Calculated properties

Compound, Case, Functional, Remark, Thermochemical threshold energy at 0 K [eV]
reaction GeH(NH2)3(g) + e⁻ → Ge(NH2)3⁻(g) + H(g), -, B2GP-PLYP-D3(BJ)//ωB97X-D3(BJ), not checked against measurements, 1.91
gas-phase dissociative electron attachment e⁻ + ZnCl(hmds) → ZnCl + hmds⁻, hmds: bis(trimethylsilyl)amido, ωB97M-V//ωB97X-D3(BJ), not checked against measurements, 1.33